Simulation summary

t-HfO2 (101) slab in vacuum (P42/nmc, 5 cation layers), indexed on a 3.6 × 3.6 × 5.2 Å cell, with 2 × (O replaced by NH) on each face per 45 Å² cell | r2SCAN on r2SCAN+rVV10 geometries (remark: not checked against measurements; it may have no barrier to the lower form; sensitive to the arrangement of H; only metastable) | magnitude of the vacuum-level step across the film: 0.00 eV